First-principles data

[transition-state theory on r2SCAN+rVV10] Al2SiO5 (amorphous), reaction Si-O + H2O → Si-OH + H-O of one molecule with one Si-O bond, for one 1.57 Å Si–O bond chosen for a low-energy transition state, attacked Si bonded to 4 O, leaving O bonded to 1 Si and 1 Al with a bond angle of 147° (remark: not checked against measurements; a learned potential made the glass; other bonds change too; may be several orders of magnitude too high; the search is unsure in glasses with a metal; the attacked bond doesn't fully break; no tunnelling or back reaction): reaction rate per bond at 25 °C in equilibrium with a gas reservoir at 1 bar (log10 of the value in s⁻¹) = 1.8
[transition-state theory on r2SCAN+rVV10] ordinary-density a-SiO2 constructed with a bond-switching algorithm, reaction Si-O + NH3 → Si-NH2 + H-O of one molecule with one Si-O bond, local geometry of one site selected for a low transition state: Si–O 1.63 Å, Si–O–Si 133°, 4 O nearest neighbours at the attacked Si, 2 Si at the leaving O (remark: not checked against measurements; the glass is a bond-switching model; other bonds change too; may be several orders of magnitude too high; no tunnelling or back reaction): reaction rate per bond at 25 °C in equilibrium with a gas reservoir at 1 bar (log10 of the value in s⁻¹) = -5.2
[transition-state theory on r2SCAN+rVV10] amorphous hydrogenated silicon with 10 at.% hydrogen content (simulated as H12Si108), reaction Si-Si + H2 → Si-H + H-Si of one molecule with one Si-Si bond, scission of a representative 2.44 Å Si–Si bond, attacked end attached to 4 Si, leaving end to 4 Si at 99°, 107° and 132° relative to the scissile bond (remark: not checked against measurements; a learned potential made the glass; other bonds change too; some cells of the glass have a lower form; the highest of 4 saddles; rough, as the saddle's unstable mode wasn't resolved; no tunnelling or back reaction): reaction rate per bond at 400 °C in equilibrium with a gas reservoir at 1 bar (log10 of the value in s⁻¹) = -10.6, reaction rate per bond at 900 °C in equilibrium with a gas reservoir at 1 bar (log10 of the value in s⁻¹) = -3.1
[transition-state theory on r2SCAN+rVV10] HfSiO4 (amorphous), reaction Si-O + H2O → Si-OH + H-O of one molecule with one Si-O bond, site selected as typical, Si–O distance 1.62 Å, first shell of 4 O for the attacked Si and 2 Si for the leaving O, Si–O–Si = 140° (remark: not checked against measurements; a learned potential made the glass; other bonds change too; may be several orders of magnitude too high; the search is unsure in glasses with a metal; the highest of 2 saddles; rough, as the saddle's unstable mode wasn't resolved; no tunnelling or back reaction): reaction rate per bond at 25 °C in equilibrium with a gas reservoir at 1 bar (log10 of the value in s⁻¹) = -34.3
[transition-state theory on r2SCAN+rVV10] ZrO2 (amorphous), reaction Zr-O + H2 → Zr-H + H-O of one molecule with one Zr-O bond, one bond chosen as representative, 2.02 Å long, coordination 7 O at the attacked Zr and 3 Zr at the leaving O, angles to the bond at that O 107° and 145° (remark: not checked against measurements; a learned potential made the glass; other bonds change too; may be several orders of magnitude too high; the search is unsure in glasses with a metal; the attacked bond doesn't fully break; no tunnelling or back reaction): reaction rate per bond at 25 °C in equilibrium with a gas reservoir at 1 bar (log10 of the value in s⁻¹) = -33.6
[transition-state theory on r2SCAN+rVV10] MgSiO3 (amorphous), reaction Mg-O + H2O → Mg-OH + H-O of one molecule with one Mg-O bond, one Mg–O bond (1.91 Å, chosen for a low saddle-point energy), Mg under attack 5-fold coordinated by O, leaving O shared by 1 Si and 2 Mg at 88° and 170° to the bond (remark: not checked against measurements; a learned potential made the glass; other bonds change too; may be several orders of magnitude too high; the search is unsure in glasses with a metal; the attacked bond doesn't fully break; no tunnelling or back reaction): reaction rate per bond at 25 °C in equilibrium with a gas reservoir at 1 bar (log10 of the value in s⁻¹) = 3.7
[transition-state theory on r2SCAN+rVV10] In2O3 (amorphous), reaction In-O + H2O → In-OH + H-O of one molecule with one In-O bond, for one 2.23 Å In–O linkage taken as typical, its attacked In having 6 bonds to O and its outgoing O bridging 4 In at 101°, 103° and 114° to the linkage (remark: not checked against measurements; a learned potential made the glass; other bonds change too; the search is unsure in glasses with a metal; rough, as the saddle's unstable mode wasn't resolved; includes a lasting rearrangement of the glass; no tunnelling or back reaction): reaction rate per bond at 400 °C in equilibrium with a gas reservoir at 1 bar (log10 of the value in s⁻¹) = -5.9, reaction rate per bond at 900 °C in equilibrium with a gas reservoir at 1 bar (log10 of the value in s⁻¹) = -1.6
[transition-state theory on r2SCAN+rVV10] CaMgSi2O6 (amorphous), reaction Mg-O + H2O → Mg-OH + H-O of one molecule with one Mg-O bond, at one 1.91 Å bond picked as typical, with the attacked Mg bonded to 4 O, and the leaving O to 1 Si, 1 Mg and 1 Ca at angles of 98° and 142° to the bond (remark: not checked against measurements; a learned potential made the glass; other bonds change too; the search is unsure in glasses with a metal; the attacked bond doesn't fully break; no tunnelling or back reaction): reaction rate per bond at 400 °C in equilibrium with a gas reservoir at 1 bar (log10 of the value in s⁻¹) = -4.0, reaction rate per bond at 900 °C in equilibrium with a gas reservoir at 1 bar (log10 of the value in s⁻¹) = -0.2
[transition-state theory on r2SCAN+rVV10] Sc2O3 (amorphous), reaction Sc-O + H2O → Sc-OH + H-O of one molecule with one Sc-O bond, for one 2.31 Å Sc–O linkage taken as typical, its attacked Sc having 7 bonds to O and its outgoing O bridging 4 Sc at 90°, 100° and 132° to the linkage (remark: not checked against measurements; a learned potential made the glass; other bonds change too; may be several orders of magnitude too high; the search is unsure in glasses with a metal; rough, as the saddle's unstable mode wasn't resolved; a higher saddle may lie on the way; no tunnelling or back reaction): reaction rate per bond at 25 °C in equilibrium with a gas reservoir at 1 bar (log10 of the value in s⁻¹) = -23.7
[transition-state theory on r2SCAN+rVV10] amorphous silicon oxycarbide with 9% C and no H (modelled as Si42C10O64), reaction Si-C + NH3 → Si-NH2 + H-C of one molecule with one Si-C bond, at one 1.97 Å bond picked as typical, with the attacked Si bonded to 3 O and 1 C, and the leaving C to 4 Si at angles of 100°, 110° and 111° to the bond (remark: not checked against measurements; the glass is a bond-switching model; other bonds change too; may be several orders of magnitude too high; rough, as the saddle's unstable mode wasn't resolved; no tunnelling or back reaction): reaction rate per bond at 25 °C in equilibrium with a gas reservoir at 1 bar (log10 of the value in s⁻¹) = -55.0
[transition-state theory on r2SCAN+rVV10] amorphous HfO2, reaction Hf-O + NH3 → Hf-NH2 + H-O of one molecule with one Hf-O bond, at one 3.55 Å bond picked for a low transition state, with the attacked Hf bonded to 6 O, and the leaving O to 3 Hf at angles of 85°, 95° and 126° to the bond (remark: not checked against measurements; a learned potential made the glass; other bonds change too; may be several orders of magnitude too high; the search is unsure in glasses with a metal; the attacked bond doesn't fully break; counted from a lower form of the glass; no tunnelling or back reaction): reaction rate per bond at 25 °C in equilibrium with a gas reservoir at 1 bar (log10 of the value in s⁻¹) = -5.2
[transition-state theory on r2SCAN+rVV10] BPSG (Si28B6P4O75 model, Si:B:P = 14:3:2), reaction Si-O + H2 → Si-H + H-O of one molecule with one Si-O bond, for cleavage of one 1.62 Å bond chosen for its low final-state energy, with attack on Si bound to 4 O and the leaving-group O joining 1 B and 1 Si at 121° (remark: not checked against measurements; the glass is a bond-switching model; other bonds change too; may be several orders of magnitude too high; includes a lasting rearrangement of the glass; no tunnelling or back reaction): reaction rate per bond at 25 °C in equilibrium with a gas reservoir at 1 bar (log10 of the value in s⁻¹) = -32.9
[transition-state theory on r2SCAN+rVV10] Al2O3 (amorphous), reaction Al-O + NH3 → Al-NH2 + H-O of one molecule with one Al-O bond, one bond chosen as representative, 1.77 Å long, coordination 4 O at the attacked Al and 3 Al at the leaving O, angles to the bond at that O 115° and 118° (remark: not checked against measurements; a learned potential made the glass; other bonds change too; the search is unsure in glasses with a metal; rough, as the saddle's unstable mode wasn't resolved; the attacked bond doesn't fully break; a higher saddle may lie on the way; no tunnelling or back reaction): reaction rate per bond at 400 °C in equilibrium with a gas reservoir at 1 bar (log10 of the value in s⁻¹) = -14.9, reaction rate per bond at 900 °C in equilibrium with a gas reservoir at 1 bar (log10 of the value in s⁻¹) = -6.7
[transition-state theory on r2SCAN+rVV10] HfAl2O5 (amorphous), reaction Al-O + NH3 → Al-NH2 + H-O of one molecule with one Al-O bond, one bond chosen as representative, 1.82 Å long, coordination 5 O at the attacked Al and 3 Al at the leaving O, angles to the bond at that O 98° and 132° (remark: not checked against measurements; a learned potential made the glass; other bonds change too; may be several orders of magnitude too high; the search is unsure in glasses with a metal; the attacked bond doesn't fully break; no tunnelling or back reaction): reaction rate per bond at 25 °C in equilibrium with a gas reservoir at 1 bar (log10 of the value in s⁻¹) = -44.9
[transition-state theory on r2SCAN+rVV10] Ga2O3 (amorphous), reaction Ga-O + H2O → Ga-OH + H-O of one molecule with one Ga-O bond, attack at the Ga of one GaO4 unit, 1.79 Å bond picked for low final-state energy, leaving O shared by 2 Ga with a bridging angle of 103° (remark: not checked against measurements; a learned potential made the glass; other bonds change too; the search is unsure in glasses with a metal; the attacked bond doesn't fully break; no tunnelling or back reaction): reaction rate per bond at 400 °C in equilibrium with a gas reservoir at 1 bar (log10 of the value in s⁻¹) = 8.3, reaction rate per bond at 900 °C in equilibrium with a gas reservoir at 1 bar (log10 of the value in s⁻¹) = 7.2
[transition-state theory on r2SCAN+rVV10] Zn2SiO4 (amorphous), reaction Zn-O + H2O → Zn-OH + H-O of one molecule with one Zn-O bond, one Zn–O bond (1.93 Å, chosen for a low saddle-point energy), Zn under attack 4-fold coordinated by O, leaving O shared by 1 Si and 2 Zn at 107° and 117° to the bond (remark: not checked against measurements; a learned potential made the glass; other bonds change too; the search is unsure in glasses with a metal; rough, as the saddle's unstable mode wasn't resolved; the attacked bond doesn't fully break; no tunnelling or back reaction): reaction rate per bond at 400 °C in equilibrium with a gas reservoir at 1 bar (log10 of the value in s⁻¹) = 10.1, reaction rate per bond at 900 °C in equilibrium with a gas reservoir at 1 bar (log10 of the value in s⁻¹) = 7.8